formula & system & functional & remark & E$_{B}$(Hf 4f7/2) − E$_{B}$(substrate Hf 4f7/2) [eV] & initial-state term of ΔE$_{B}$(Hf 4f7/2) relative to the substrate line [eV] & core-hole screening contribution to the Hf 4f7/2 BE shift relative to the substrate signal [eV] \\
\hline
fluorinated m-HfO$_{2}$(001) with 7.6 bridging F/nm² & surface Hf atom (bonded to 4 O and 2 F, and to Cl of the adsorbate; 1.1 Å below the adsorbate-free surface's top heavy atom) beside intact adsorbed ZrCl4, adsorbate coverage of 0.95 per nm² & r2SCAN ΔSCF on r2SCAN+rVV10 geometries & its lab check passed, but had no case like this; one of several forms of this termination; the surface is metastable, as it has a lower form; less sure for a transition metal in a compound & 0.45 & 0.30 & 0.15 \\